First-principles data

MgTa₅O₁₂ (C2, no. 5), with the lattice vectors of MgV₅O₁₂ | GGA-PBEsol | density of states within about 0.4 eV of the Fermi level: 0.154 states/eV per atom
Ag₃SnF₇ (R3m, no. 160) | HSE (remark: doubtful: it includes the strain energy of another functional's geometry) | formation energy: -1.8 eV per atom
Y₂Pt₂In (P4/mbm, no. 127) | r²SCAN | lattice constant a: 7.766 Å | lattice constant c: 3.643 Å | density: 10.32 g/cm³ | mean distance to the nearest neighbour: 2.889 Å | shortest distance from Y to its first shell of neighbours: 2.850 Å | longest distance from Y to its first shell of neighbours: 2.977 Å
Ti₃Cr₂C₂N₃ (R3m, no. 160) | r²SCAN | magnetic moment: 0.5 μB per atom
SrRhPdO₆ (P312, no. 149) | GGA-PBEsol | volume: 14 Å³ per atom
Co₆BGe₂ (P6̄2m, no. 189) | PBEsol+DMFT | largest lasting moment of a d shell in the paramagnet: 0.479 μB | largest instantaneous moment of a d shell: 1.475 μB | mass enhancement of the quasiparticles: 1.806
Sr2Zn3Al (P-6m2), -1% biaxial strain in the (11-20) plane | GGA-PBEsol | density of states within about 0.2 eV of the Fermi level: 0.662 states/eV per atom | mean in-plane stress, positive in tension: -0.833 GPa
Tl4C2SeS5 (C2) | vdW-DF (remark: doubtful) | electron effective mass: 1.08 electron masses